HSE06 hybrid DFT gives YTi2 (R-3m) a theoretical band gap of 0.0 eV. DD-r²SCANH predicts that K2HgBrCl3 (Cm) has a theoretical band gap of 5.1 eV.